Computed values

At the GGA-PBEsol level, Sr<sub>4</sub>AuGa (P4/mmm, no. 123) shows a lattice parameter a of 3.848 Å, a lattice constant c of 14.25 Å, a mass density of 4.856 g/cm^3, a mean nearest-neighbour distance of 3.279 Å and a minimum distance between any two atoms of 3.255 Å.
According to r²SCAN, a neutral Hf vacancy (site 1 of 2) in Hf3Ta2NbC6 (P-3m1) (36-atom cell, from the pure elements) has a defect formation enthalpy ΔH<sub>f</sub> of 6.55 eV.
According to GGA-PBEsol, the (100) surface plane of Au<sub>8</sub>Ag<sub>3</sub> (C2/m, no. 12) (13.2 Å thin film) has a specific surface energy of 1.26 J/m².
According to GGA-PBEsol, a neutral O vacancy (next to 2 Ga) in BiGaO3 (P21/c) (40-atom cell, from the pure elements) has a defect formation enthalpy ΔH<sub>f</sub> of 4.08 eV.
At the r²SCAN+rVV10 level, the neutral Sb<sub>Pt</sub> defect (site 1 of 5) in LaPt<sub>5</sub>Sb (P-1, no. 2) (cell size N<sub>atoms</sub> = 42) shows a near-Fermi-level density of states (DOS, window half-width ≈ 0.4 eV) of 0.404 states/eV per atom.
At the mBEEF level, IrRh<sub>3</sub> (Pm-3m, no. 221) shows a theoretical band gap of 0.00 eV.
At the WC level, In substituting for Ti in BaAg2TiF8 (P2/m) (1 in 4) shows a total spin moment m<sub>s</sub> of the cell of 1 Bohr magnetons and a maximum spin magnetic moment on a single atom of 0.127 Bohr magnetons.
At the r²SCAN level, NbAl<sub>2</sub>Co (Fmmm, no. 69) shows a volume of 15.1 Å³/atom.